First-principles data

According to HSE, a Ga-on-Cd substitution (Ga_Cd) in Cd₂Zn₂SSe₃ (Amm2) (1 in 8) has a calculated largest Eg near the Fermi energy of 1.581 eV and a calculated E_gap (HOMO-LUMO) of 0.000 eV.

According to r²SCAN, CuTi2O5 (C2/c) has a calculated largest Eg near the Fermi energy of 1.032 eV and a calculated E_gap (HOMO-LUMO) of 1.032 eV.